Task: estimate the HSE06 result for the (101) surface plane of Mg-Hf-Ag compound Mg4HfAg5 (P4/mmm) (film thickness 6.3 Å).
Answer: density of states within about 0.2 eV of the Fermi level 0.433 states/eV per atom

Task: estimate the r2SCAN result for the (10-10) surface of TaMo2N3 (P-31m) (8.6 Å film).
Answer: density of states within about 0.2 eV of the Fermi level 0.494 states/eV per atom

Task: estimate the r²SCAN+rVV10 result for the (10-10) surface plane of MgSc2N (magnesium scandium nitride) (P63/mmc) (film thickness 5.5 Å) (remark: doubtful).
Answer: density of states within about 0.2 eV of the Fermi level 0.909 states/eV per atom

Q: What does PBEsol give for a (11-20)-oriented slab of Sr-Cu compound SrCu3 (slab thickness of about 10 Å) (remark: doubtful)?
A: The density of states within about 0.2 eV of the Fermi level is 0.538 states/eV per atom.

Task: estimate the HSE06 result for the (11-20) surface of Pt2AuCu (P63/mmc) (5.5 Å film).
Answer: density of states within about 0.2 eV of the Fermi level 0.532 states/eV per atom

Q: What does WC give for AgInSn (F-43m)?
A: The density of states within about 0.2 eV of the Fermi level is 0.399 states/eV per atom, the mean Fermi velocity is 11.87 10⁵ m/s, the shear modulus (Hill average) is 12.46 GPa, the Young's modulus (Hill average) is 35.05 GPa, the elastic constant C11 is 78.37 GPa and the elastic constant C12 is 54.86 GPa.

Task: estimate the LDA result for the (100) surface plane of NpCu2Ge2 (neptunium copper germanide) (I4/mmm) (film thickness 4.0 Å).
Answer: density of states within about 0.2 eV of the Fermi level 2.331 states/eV per atom, spin polarisation near the Fermi level 87.18 % and largest spin moment on one atom 3.700 μB

Task: estimate the PBEsol+SOC result for the (100) surface plane of Mn-Ga-Al compound MnGaAl2 (I4/mmm) (film thickness 3.7 Å).
Answer: density of states within about 0.2 eV of the Fermi level 0.781 states/eV per atom, largest spin moment on one atom 1.375 μB and largest orbital moment on one atom, in size 0.040 μB